Calculated properties

When Pt2AgNiSi4 (Pm) is calculated with r²SCAN, the shortest Ni–neighbor distance in the first coordination shell is 2.363 Å and the maximum distance from Ni to its first-shell neighbors is 2.904 Å.

We ran r²SCAN on HfTi2PdNi3P4 (Pm) and found that its shortest Ni–neighbor distance in the first coordination shell is 2.226 Å and its maximum distance from Ni to its first-shell neighbors is 2.887 Å.